At the r2SCAN+rVV10 with HSE06 band edges level, a film of SrZn₂As₂(0001) on InN(0001)A shows a valence band discontinuity ΔEv (positive if higher in SrZn₂As₂) of 1.04 eV and a conduction band discontinuity ΔEc (positive if higher in SrZn₂As₂) of 1.44 eV.
At the r2SCAN+rVV10 with HSE06 band edges level, R-3m YOF(0001) on Cmcm AgCuS(001) shows a valence band discontinuity ΔEv (positive if higher in YOF) of -2.28 eV and a conduction band discontinuity ΔEc (positive if higher in YOF) of 3.25 eV.
At the r2SCAN+rVV10 with HSE06 band edges level, a film of CdTe(110) on Ca₃AsN(001), lattice match 2 shows a valence band discontinuity ΔEv (positive if higher in CdTe) of -1.04 eV and a conduction band discontinuity ΔEc (positive if higher in CdTe) of -1.37 eV.
At the r2SCAN+rVV10 with HSE06 band edges level, a film of Rb₂PtS₂(011) on Cu₂CdSiTe₄(103) shows a valence band discontinuity ΔEv (positive if higher in Rb₂PtS₂) of 0.133 eV and a conduction band discontinuity ΔEc (positive if higher in Rb₂PtS₂) of 1.40 eV.